1. boron at the Σ5 (210)[001] symmetric tilt grain boundary in bcc tungsten, one solute atom per 0.90 nm²: DFT (PBEsol) (remark: only its sign in r2SCAN was checked against measurements; may depend strongly on the coverage; the fracture surfaces are metastable) Rice-Wang change in the work of separation per solute atom (negative if embrittling) (solute left where the cleavage finds it) 0.61 eV
2. In-doped Σ9 (114)[1-10] symmetric tilt grain boundary of fcc Cu, one solute atom per 1.08 nm²: RPBE (remark: only its sign in r2SCAN was checked against measurements) Rice-Wang change in the work of separation per solute atom (negative if embrittling) (solute at its most stable site on either fracture surface) -0.59 eV
3. Ni-doped Σ5 (001) twist grain boundary in bcc Mo, one solute atom per 0.99 nm²: RPBE (remark: only its sign in r2SCAN was checked against measurements) Rice-Wang change in the work of separation per solute atom (negative if embrittling) (solute at its most stable site on either fracture surface) -0.47 eV